DFT results

With HSE06, we obtain for a W–vacancy defect pair (W_In–V_Ga) in InGaZnO4 (IGZO) (P2/m) (alloy in an ordered configuration) (remark: W_In–v_Ga(0) can rearrange into a lower defect; W_In–v_Ga can rearrange into a lower defect; the host may rearrange around v_Ga(0); v_Ga can rearrange into a lower defect) a pairing energy for neutral defects (> 0 is attractive) of 5.78 eV.